1. Ga<sub>6</sub>PSb<sub>5</sub> in P1, No. 1, neutral antisite gallium on the antimony sublattice (site 5 of 5), 24-atom simulation cell: r²SCAN calculated energy separation between the highest filled and lowest empty states 0.000 eV
2. Ge4STe3 in Pm, Bi substituting for Te (site 1 of 3), 16.7% Bi: mBJ calculated energy separation between the highest filled and lowest empty states 0.000 eV
3. Mo<sub>2</sub>STe<sub>3</sub> in P3m1, No. 156, antimony substituting for tellurium (site 2 of 3), 1 out of 12: LDA calculated energy separation between the highest filled and lowest empty states 0.000 eV
4. Ga5N2PAs2 in Cm, Si substituting for Ga (site 1 of 5), 10% Si: PBEsol calculated energy separation between the highest filled and lowest empty states 0.000 eV
5. Sn<sub>3</sub>Si<sub>4</sub>Ge<sub>7</sub> in R3m, No. 160, carbon substituting for germanium (site 2 of 7), 4.76% C doping: HSE06 calculated energy separation between the highest filled and lowest empty states 0.125 eV
6. InAl<sub>4</sub>Sb<sub>5</sub> in Cm, No. 8, neutral aluminum vacancy (site 1 of 4), 30-atom simulation cell: HSE06 calculated energy separation between the highest filled and lowest empty states 0.000 eV
7. BeSnAs<sub>2</sub> in R3m, No. 160, indium substituting for tin, 1 out of 7: PBE calculated energy separation between the highest filled and lowest empty states 0.000 eV
8. tetragonal LiH<sub>2</sub>N, neutral hydrogen vacancy (site 1 of 2), 32-atom simulation cell: HSE06 calculated energy separation between the highest filled and lowest empty states 2.757 eV, total spin magnetic moment of the cell 1 μB, maximum site-projected spin moment 0.589 μB
9. Cd2SeTe in P3m1, Bi substituting for Te, 1 in 9: LDA calculated energy separation between the highest filled and lowest empty states 0.000 eV
10. CdBiO<sub>2</sub>Cl, neutral cadmium vacancy in a sheet, 20-atom simulation cell: PBE0@PBE calculated energy separation between the highest filled and lowest empty states 2.680 eV
11. GeSi<sub>2</sub> in P-3m1, No. 164, neutral germanium vacancy, 24-atom supercell under +1% (0001) biaxial strain ({111} of the parent cubic lattice): PBEsol calculated energy separation between the highest filled and lowest empty states 0.000 eV
12. CuAu-ordered Ga2AsSb in P-4m2, Zn substituting for Ga, 1 in 16: PBE+rVV10L calculated energy separation between the highest filled and lowest empty states 0.000 eV
13. SnGe<sub>9</sub>Si<sub>6</sub> in P3m1, No. 156, neutral germanium vacancy (site 8 of 9), 48-atom simulation cell: rev-vdW-DF2 calculated energy separation between the highest filled and lowest empty states 0.000 eV
14. InAl<sub>2</sub>P<sub>2</sub>As in P3m1, No. 156, neutral phosphorus vacancy (next to 3 Al and 1 In), 24-atom simulation cell: vdW-DF2 (remark: doubtful: the moment doesn't fit the electron count, so bands are partly filled on this k-mesh) calculated energy separation between the highest filled and lowest empty states 0.000 eV
15. zinc-blende titanium(IV) carbide in F-43m, No. 216, neutral carbon interstitial, 54-atom simulation cell: PBEsol calculated energy separation between the highest filled and lowest empty states 0.000 eV
16. BiSbTe<sub>2</sub> in P3m1, No. 156, lead substituting for antimony (site 3 of 3), 1 out of 9: PBE+D3(BJ) (remark: doubtful: the moment doesn't fit the electron count, so bands are partly filled on this k-mesh) calculated energy separation between the highest filled and lowest empty states 0.000 eV
17. Mo<sub>4</sub>S<sub>3</sub>Se<sub>2</sub>Te<sub>3</sub> in P3m1, No. 156, antimony substituting for selenium (site 2 of 2), 16.7% Sb doping: LDA calculated energy separation between the highest filled and lowest empty states 0.000 eV
18. gamma-copper monoiodide in F-43m, No. 216, neutral iodine vacancy, 32-atom simulation cell: PBEsol calculated energy separation between the highest filled and lowest empty states 0.000 eV
19. Cu<sub>2</sub>InGaSe<sub>4</sub> in I-4, No. 82: PW91 calculated energy separation between the highest filled and lowest empty states 0.031 eV
20. triclinic ordered In₀.₂₅Ga₀.₂₅Al₀.₅Sb in P1, Pb atom occupying an In lattice site, substitution level 1/4: PBEsol calculated energy separation between the highest filled and lowest empty states 0.000 eV
21. GeSi4 in Cm, neutral Si vacancy (site 7 of 8), 30-atom cell: r²SCANh calculated energy separation between the highest filled and lowest empty states 0.000 eV
22. MgZn3S4 in Pmm2, P substituting for S (next to 2 Mg and 2 Zn), under +3% of biaxial strain in the (001) plane, 25% P: HSE06 calculated energy separation between the highest filled and lowest empty states 0.000 eV
23. InGa<sub>4</sub>Sb<sub>5</sub> in Cm, No. 8: r²SCAN calculated energy separation between the highest filled and lowest empty states 0.066 eV
24. β-trilithium antimonide, neutral lithium vacancy (next to 4 Li and 4 Sb), 32-atom simulation cell: PBE0 calculated energy separation between the highest filled and lowest empty states 0.000 eV
25. BaCrO<sub>2</sub> in P4/mmm, No. 123: PBE calculated energy separation between the highest filled and lowest empty states 0.000 eV
26. LaOH in P4/nmm, N substituting for O, 12.5% N: PBE0 calculated energy separation between the highest filled and lowest empty states 2.022 eV, total spin magnetic moment of the cell 1 μB, maximum site-projected spin moment 0.532 μB
27. In2AsP in P3m1: PBEsol calculated energy separation between the highest filled and lowest empty states 0.063 eV
28. laitakarite (Bi<sub>4</sub>Se<sub>3</sub>) in R-3m, No. 166, sulfur substituting for selenium (3-fold site), 1 out of 12: r²SCAN+D3(BJ) calculated energy separation between the highest filled and lowest empty states 0.109 eV
29. WMoS<sub>2</sub>Se<sub>2</sub> in P-6m2, No. 187, arsenic substituting for sulfur, with 25% arsenic and +1.5% equibiaxial strain parallel to (0001) in the ordered crystal's frame: LDA calculated energy separation between the highest filled and lowest empty states 0.000 eV
30. HfTi2VO8 in P2: B3LYP calculated energy separation between the highest filled and lowest empty states 2.403 eV, maximum site-projected spin moment 0.761 μB
31. Ga2AlAs3 in P-4m2, neutral Al interstitial, 24-atom cell: vdW-DF2 calculated energy separation between the highest filled and lowest empty states 0.000 eV
32. double perovskite caesium silver indium bromide in Fm-3m, No. 225: MS2 calculated energy separation between the highest filled and lowest empty states 0.520 eV